{"compound": "germanium (Ge)", "system": "defect pair of a monovacancy and C on a lattice site, at the measured lattice, charge -1, spin 1/2, about Cs symmetry, nucleus: Ge with 4 Ge at 2.45 Å, 6.42 Å from the atom with the most spin, mean of 2 alike", "method": "DD-PBE0 on HSE06 geometries", "remark": "sensitive to the k-mesh; the isotropic part lacks core polarization", "⁷³Ge isotropic HF parameter a [MHz]": -1.39, "anisotropic ⁷³Ge hyperfine coupling constant b (A∥ = a + 2b) [MHz]": -0.71}